Calculated properties

When Sr4Al5Sn (Amm2, orthorhombic) (in the unit cell of Sr4Al5Ga) is calculated with SevenNet-0 (machine-learned potential), the shear modulus (Hill average) is 12.36 GPa, the Young's modulus (Hill average) is 33.20 GPa, the Poisson's ratio (Hill average) is 0.344, the longitudinal speed of sound in a polycrystal is 3.951 km/s, the transverse speed of sound in a polycrystal is 1.929 km/s and the elastic Debye temperature is 207.2 K. When Cs2KMoF6 (Fm-3m, cubic) is calculated with optPBE-vdW, the shear modulus (Hill average) is 18.05 GPa, the Young's modulus (Hill average) is 46.53 GPa, the elastic constant C11 is 77.38 GPa, the elastic constant C12 is 16.48 GPa, the elastic constant C44 is 12.54 GPa and the largest spin moment on one atom is 2.536 μB. When Cd3GeTe4 (Pm-3m) is calculated with PET-OMat-S (machine-learned potential), the shear modulus (Hill average) is 22.75 GPa, the Young's modulus (Hill average) is 58.80 GPa, the elastic constant C11 is 86.97 GPa, the elastic constant C12 is 27.40 GPa, the elastic constant C44 is 18.97 GPa and the Poisson's ratio (Hill average) is 0.293. We ran SevenNet-0+D3(BJ) (machine-learned potential) on Cd3Be2Se5 (Imm2, orthorhombic) and found that its shear modulus (Hill average) is 19.06 GPa, its Young's modulus (Hill average) is 51.03 GPa, its Poisson's ratio (Hill average) is 0.339, its longitudinal speed of sound in a polycrystal is 3.804 km/s, its transverse speed of sound in a polycrystal is 1.878 km/s and its elastic Debye temperature is 220.6 K. When BeHg3S4 (P-43m) is calculated with MACE-MPA-0 (machine-learned potential), the shear modulus (Hill average) is 22.18 GPa, the Young's modulus (Hill average) is 58.86 GPa, the elastic constant C11 is 73.77 GPa, the elastic constant C12 is 48.25 GPa, the elastic constant C44 is 32.11 GPa and the Poisson's ratio (Hill average) is 0.327. When MgZnLa2In2 (Cmme, orthorhombic) is calculated with PET-OMat-S (machine-learned potential), the shear modulus (Hill average) is 16.75 GPa, the Young's modulus (Hill average) is 44.51 GPa, the highest zone-centre vibration of the computed cell is 255.9 cm⁻¹, the energy relative to the Immm order is 9.253 meV/atom, the Poisson's ratio (Hill average) is 0.329 and the longitudinal speed of sound in a polycrystal is 3.336 km/s. We ran MACE-MPA-0 (machine-learned potential) on Ta6AlGaP (P-6, hexagonal) and found that its shear modulus (Hill average) is 82.89 GPa, its Young's modulus (Hill average) is 218.5 GPa, its elastic constant C11 is 301.6 GPa, its elastic constant C12 is 143.5 GPa, its elastic constant C13 is 156.1 GPa and its elastic constant C33 is 288.1 GPa. When SrLa3Mg4 (P4/mmm, tetragonal) is calculated with PET-OMat-S (machine-learned potential), the shear modulus (Hill average) is 14.75 GPa, the Young's modulus (Hill average) is 37.84 GPa, the elastic constant C11 is 60.42 GPa, the elastic constant C12 is 1.79 GPa, the elastic constant C13 is 25.19 GPa and the elastic constant C33 is 35.96 GPa. When Mn2Fe2PdNi3 (C2/m, monoclinic) is calculated with PET-OMat-S (machine-learned potential), the shear modulus (Hill average) is 54.07 GPa, the Young's modulus (Hill average) is 141.3 GPa, the Poisson's ratio (Hill average) is 0.307, the longitudinal speed of sound in a polycrystal is 4.798 km/s, the transverse speed of sound in a polycrystal is 2.531 km/s and the elastic Debye temperature is 364.0 K. When Ga4SnSb2Se (I-42m, tetragonal) is calculated with DFT (PBEsol), the shear modulus (Hill average) is 27.88 GPa, the Young's modulus (Hill average) is 70.40 GPa, the elastic constant C11 is 75.08 GPa, the elastic constant C12 is 37.92 GPa, the elastic constant C13 is 36.11 GPa and the elastic constant C33 is 74.57 GPa. We ran MACE-MPA-0 (machine-learned potential) on Ba3V2O6 (I4/mmm, tetragonal) and found that its shear modulus (Hill average) is 32.81 GPa, its Young's modulus (Hill average) is 86.27 GPa, its elastic constant C11 is 107.0 GPa, its elastic constant C12 is 82.63 GPa, its elastic constant C13 is 47.23 GPa and its elastic constant C33 is 130.6 GPa. When MoPt4Ni3 (I4/mmm, tetragonal) is calculated with PET-OMat-S (machine-learned potential), the shear modulus (Hill average) is 89.77 GPa, the Young's modulus (Hill average) is 237.8 GPa, the elastic constant C11 is 312.6 GPa, the elastic constant C12 is 195.9 GPa, the elastic constant C13 is 180.8 GPa and the elastic constant C33 is 297.3 GPa. When Ti6Fe5Al (Immm) is calculated with SevenNet-0 (machine-learned potential), the shear modulus (Hill average) is 28.11 GPa, the Young's modulus (Hill average) is 80.18 GPa, the Poisson's ratio (Hill average) is 0.426, the longitudinal speed of sound in a polycrystal is 5.962 km/s, the transverse speed of sound in a polycrystal is 2.141 km/s and the elastic Debye temperature is 304.9 K. We ran CHGNet 0.3.0 (machine-learned potential) on Ba2IrNiO6 (Fm-3m, cubic) and found that its shear modulus (Hill average) is 48.17 GPa, its Young's modulus (Hill average) is 128.4 GPa, its elastic constant C11 is 183.2 GPa, its elastic constant C12 is 100.8 GPa, its elastic constant C44 is 53.47 GPa and its Poisson's ratio (Hill average) is 0.333. We ran PET-MAD-S 1.6 (machine-learned potential) on RaSr2Pb6As6 (P-31m, trigonal) and found that its shear modulus (Hill average) is 7.44 GPa, its Young's modulus (Hill average) is 20.86 GPa, its elastic constant C11 is 48.63 GPa, its elastic constant C12 is 40.24 GPa, its elastic constant C13 is 23.91 GPa and its elastic constant C33 is 46.55 GPa. When Ta5VRhNi (P1, triclinic) (P1 site ordering, fraction of unlike pairs = 58%) is calculated with PET-OMat-S (machine-learned potential), the shear modulus (Hill average) is 88.33 GPa, the Young's modulus (Hill average) is 231.2 GPa, the highest zone-centre vibration of the computed cell is 292.6 cm⁻¹, the energy relative to the Pmm2 order is -4.209 meV/atom, the Poisson's ratio (Hill average) is 0.309 and the longitudinal speed of sound in a polycrystal is 4.732 km/s. We ran rev-vdW-DF2 on InPS (C2/m) and found that its shear modulus (Hill average) is 12.00 GPa, its Young's modulus (Hill average) is 30.22 GPa, its Poisson's ratio (Hill average) is 0.259, its longitudinal speed of sound in a polycrystal is 3.055 km/s and its transverse speed of sound in a polycrystal is 1.742 km/s. When TiNi4Au (F-43m, cubic) is calculated with MACE-MPA-0 (machine-learned potential), the shear modulus (Hill average) is 77.93 GPa, the Young's modulus (Hill average) is 206.4 GPa, the elastic constant C11 is 287.2 GPa, the elastic constant C12 is 150.5 GPa, the elastic constant C44 is 85.07 GPa and the Poisson's ratio (Hill average) is 0.325. We ran PET-MAD-S 1.6 (machine-learned potential) on Ca2AgBiSe4 (P2/m) and found that its shear modulus (Hill average) is 26.54 GPa, its Young's modulus (Hill average) is 68.52 GPa, its Poisson's ratio (Hill average) is 0.291, its longitudinal speed of sound in a polycrystal is 3.967 km/s, its transverse speed of sound in a polycrystal is 2.154 km/s and its elastic Debye temperature is 241.9 K. When In4P2BiSb (Pmm2, orthorhombic) is calculated with DFT (PBEsol), the shear modulus (Hill average) is 21.09 GPa, the Young's modulus (Hill average) is 55.44 GPa, the Poisson's ratio (Hill average) is 0.314, the longitudinal speed of sound in a polycrystal is 3.662 km/s, the transverse speed of sound in a polycrystal is 1.905 km/s and the elastic Debye temperature is 203.3 K. We ran PET-OMat-S (machine-learned potential) on LuFeSi (I4/mmm, tetragonal) and found that its shear modulus (Hill average) is 59.36 GPa, its Young's modulus (Hill average) is 149.0 GPa, its energy relative to the Pnma structure is 13.06 meV/atom, its Poisson's ratio (Hill average) is 0.255, its longitudinal speed of sound in a polycrystal is 4.612 km/s and its transverse speed of sound in a polycrystal is 2.643 km/s. We ran MACE-MPA-0 (machine-learned potential) on KBiSn2O6 (R3, rhombohedral) and found that its shear modulus (Hill average) is 57.03 GPa, its Young's modulus (Hill average) is 144.3 GPa, its elastic constant C11 is 200.9 GPa, its elastic constant C12 is 93.55 GPa, its elastic constant C13 is 51.23 GPa and its elastic constant C33 is 149.7 GPa. We ran PET-OMat-S (machine-learned potential) on BaSrFe2O6 (P4/mmm, tetragonal) and found that its shear modulus (Hill average) is 79.20 GPa, its Young's modulus (Hill average) is 194.9 GPa, its elastic constant C11 is 211.7 GPa, its elastic constant C12 is 76.07 GPa, its elastic constant C13 is 74.41 GPa and its elastic constant C33 is 213.3 GPa. When HgSnSTe (P2/m, monoclinic) is calculated with PET-OMAD-S (machine-learned potential), the shear modulus (Hill average) is 21.92 GPa, the Young's modulus (Hill average) is 57.93 GPa, the Poisson's ratio (Hill average) is 0.321, the longitudinal speed of sound in a polycrystal is 3.239 km/s, the transverse speed of sound in a polycrystal is 1.663 km/s and the elastic Debye temperature is 189.4 K.